Simulation summary

compound; system; functional; remark; result
partially F-terminated AlN(0001) (three F to every four top Al atoms); C atom (bonded to 3 H and C) of intact adsorbed EtSH, surface concentration Γ = 1.00 nm⁻²; r2SCAN+rVV10; "the slab has an unscreened polarization field; a bond of the surface opens"; "shortest C–H bond 1.09 Å; longest C–H bond length 1.11 Å; length of the C–C bond 1.52 Å; height above the topmost non-hydrogen atom of the adsorbate-free surface 0.6 Å"
hydroxylated α-Al2O3(0001), with 15.3 bridging OH per nm²; "C atom (in a molecule with no bond to the surface; bonded to 2 H, N and C; one of 2 alike) of intact adsorbed SiMe3(NEt2), coverage 0.73 per nm²"; r2SCAN+rVV10; -; "shortest C–H bond 1.09 Å; longest C–H bond length 1.10 Å; bond length d(C-N) 1.47 Å; length of the C–C bond 1.53 Å; height above the topmost non-hydrogen atom of the adsorbate-free surface 2.9 Å"
bare Co(0001); C atom (bonded to 3 H and C) of intact adsorbed Pt(MeCp)Me3, coverage 1.19 per nm²; r2SCAN+rVV10; at best metastable, as a reacted form is lower; "shortest C–H bond 1.09 Å; longest C–H bond length 1.10 Å; length of the C–C bond 1.49 Å; height above the topmost non-hydrogen atom of the adsorbate-free surface 3.4 Å"
bare Rh(111); "C atom (in a molecule with no bond to the surface; bonded to 3 H and C; one of 3 alike) of intact adsorbed GaEt3, coverage 1.01 per nm²"; r2SCAN+rVV10; at best metastable, as a reacted form is lower; "shortest C–H bond 1.09 Å; longest C–H bond length 1.10 Å; length of the C–C bond 1.52 Å; height above the topmost non-hydrogen atom of the adsorbate-free surface 3.3 Å"
clean MgO(100); "C atom (bonded to 3 H and N; one of 4 alike) of intact adsorbed Hf(NEtMe)4, surface concentration Γ = 0.71 nm⁻²"; r2SCAN+rVV10; -; "shortest C–H bond 1.09 Å; longest C–H bond length 1.10 Å; bond length d(C-N) 1.46 Å; height above the topmost non-hydrogen atom of the adsorbate-free surface 3.0 Å"
hydroxyl-covered hexagonal La2O3(0001) bearing 10.0 OH groups per square nanometer; "C atom (in CH3AlCl; bonded to 3 H and Al) of the adsorbed product of the step O-H* + AlMe2Cl → O-AlMeCl* + CH4, surface concentration Γ = 0.83 nm⁻²"; r2SCAN+rVV10; "one of several forms of this termination; the surface is metastable, as it has a lower form; the product may have lower forms"; "shortest C–H bond 1.09 Å; longest C–H bond length 1.10 Å; bond length d(C-Al) 1.97 Å; height above the topmost non-hydrogen atom of the adsorbate-free surface 2.3 Å"
uncovered (111) face of iridium; "C atom (bonded to 3 H and Si; one of 3 alike) of intact adsorbed SiMe3(OH), surface concentration Γ = 0.98 nm⁻²"; r2SCAN+rVV10; -; "shortest C–H bond 1.09 Å; longest C–H bond length 1.10 Å; bond length d(C-Si) 1.85 Å; height above the topmost non-hydrogen atom of the adsorbate-free surface 3.5 Å"
amorphous Si2N2O with 1.7 NH2, 3.4 OH and 3.4 NH per nm²; "C atom (bonded to 3 H and Al; one of 3 alike) of intact adsorbed AlMe3, coverage 0.85 per nm²"; r2SCAN+rVV10; "one small patch, and a learned potential made the glass; the surface is metastable, as it has a lower form"; "shortest C–H bond 1.09 Å; longest C–H bond length 1.10 Å; bond length d(C-Al) 1.98 Å; height above the topmost non-hydrogen atom of the adsorbate-free surface 0.7 Å"